Compound & Symmetry & Method & Density of states within about 0.2 eV of the Fermi level [states/eV per atom] & Mean Fermi velocity [10⁵ m/s] & Spin polarisation near the Fermi level [%] & Largest spin moment on one atom [μB] \\
\hline
RuCoNi₂ & Imm2, No. 44 & DFT (r2SCAN) & 0.884 & 3.050 & -53.10 & 1.914 \\